Simulation summary

[harmonic transition-state theory on rev-vdW-DF2] reaction of adsorbed SiH4 with adsorbed chlorine to form adsorbed SiH3 and adsorbed HCl on Ni/Si-terminated NiSi(111) carrying 6.9 preadsorbed Cl atoms per nm², 1.16 nm² cell (remark: this method missed its lab check on clean surfaces' barriers; the layer rearranges into a higher form than its reference, and a lower one may exist; the surface itself rearranges; DFT didn't follow the whole path): log10 k_fwd (s⁻¹ per site, unit coverages) at 200 °C = -2.5, log10 k_fwd (s⁻¹ per site, unit coverages) at 300 °C = 0.1, log10 k_fwd (s⁻¹ per site, unit coverages) at 400 °C = 1.9
[HISS] cubic Y2O3, yttrium-site scandium, on the Y site with 6 O neighbours at a mean 2.28 Å, net spin 0 μB at charge 0 and 1 μB at charge -1 (remark: such values missed their lab check): E(q = 0, Req of q = -1) − E(q = 0, Req of q = 0) = 1.43 eV, mean number of phonons emitted (Huang–Rhys factor) on relaxing in charge state 0 from the charge -1 geometry = 37, effective phonon energy at charge 0, 0/-1 configuration coordinate = 35 meV, effective phonon energy at charge -1, 0/-1 configuration coordinate = 34 meV
[PBEsol] cubic AuAl2 [No. 225], complex of an interstitial nitrogen atom and an aluminum vacancy defect (remark: not checked against measurements; a lower pair with a displaced host atom isn't counted; only metastable, as the same atoms are lower as a pair): formation energy above that of the most favorable N site, at the Au-rich extreme where the formation energy of a native defect falls to zero = 0.69 eV, formation energy above that of the most favorable N site, at the Al-rich extreme where the formation energy of a native defect falls to zero = 2.65 eV, relative formation energy of N (most stable site = 0) at chemical potentials midway between the two limits = 1.34 eV
[HISS] Al vacancy close to the SiO2/Al0.25Ga0.75N interface for the two polar orientations of Al0.25Ga0.75N, 0.6 Å into the Al0.25Ga0.75N from interface 1, the metal face, (0001), of Al0.25Ga0.75N against SiO2, at a site bonded to 3 N + 1 O (remark: one site in one model; the same calculation in HSE06 missed its lab check): -1/-2 trap level above the Al0.25Ga0.75N valence band edge = 2.56 eV, -2/-3 trap level above the Al0.25Ga0.75N valence band edge = 3.39 eV
[PBEsol] cubic Ni [No. 225], close-packed ledge of type A, with a fourfold microfacet, on (111)-oriented surfaces, unreconstructed, one layer high, from the vicinal (335) surface with terraces 7.8 Å wide, mean over the Ni atoms with 9 neighbours within 2.94 Å: atomic shift from the bulk-truncated position perpendicular to the vicinal plane (positive toward the vacuum) = -0.03 Å, average change from bulk in the lengths of bonds to neighboring atoms = -0.8 %, εd − EF (occupied states only) = -1.85 eV, site-resolved magnetic moment = 0.69 Bohr magnetons
[ωB97M-V/C-PCM//B3LYP-D4] aqueous reaction HF + C6H10O3Si2 (SMILES O[Si](O)(O[SiH3])c1ccccc1) → SiH3(OH) + C6H7FO2Si (SMILES O[Si](O)(F)c1ccccc1), undissociated molecules at 1 mol/L in pure water, no explicit solvent (remark: checked against only a few measurements): free-energy change ΔG from reactants to products at 25 °C = -26.1 kJ/mol
[PBEsol on HSE06 geometries] cubic diamond (C), complex of substitutional boron and substitutional oxygen, charge 0, spin 1/2, about Cs symmetry, nucleus: C with 4 C at 1.53 to 1.55 Å, 2.32 Å from the atom with the most spin, mean of 2 alike: ¹³C isotropic hyperfine parameter a_iso = 38.7 MHz, ¹³C anisotropic hyperfine parameter b (A∥ = a + 2b) = 4.45 MHz, ∫(ρ↑ − ρ↓) dV over the atom's Voronoi cell = 0.039 electrons
[DD-r²SCAN] diamond-cubic Ge, complex of substitutional gallium and substitutional indium, net spin 0 μB at charge 0 and 1 μB at charge -1 (remark: the pair isn't bound at some charges; from an extrapolated curve; such barriers missed their lab check, and real ones can be far lower): Eb,n (classical, CC diagram, q = 0 before capture) = 0.37 eV, Marcus-theory energy barrier to electron capture, initial charge 0 = 0.81 eV, ΔEb for hole capture, q = -1 (classical, from potential energy curves along the configuration coordinate) = 0.00 eV, Marcus barrier height for hole trapping at the defect with charge -1 = 0.00 eV